According to HSE06, O_i near the SiO2/GaN(1-100) interface (0.5 Å into the amorphous SiO2 from interface 1, bonded to 2 Si at charge 0) (remark: one site in one model; shallow levels aren't counted; the defect moves or rebonds away from this site) has a charge state stable throughout the band gap of GaN of 0.00 e. According to HSE06, an O vacancy with added 2 F near the interface of Al2O3 on GaN(0001) (1.1 Å into the amorphous Al2O3 from interface 2, the N face, (000-1), of GaN against Al2O3) (remark: one site in one model; shallow levels aren't counted) has a charge state stable throughout the band gap of GaN of 0.00 e.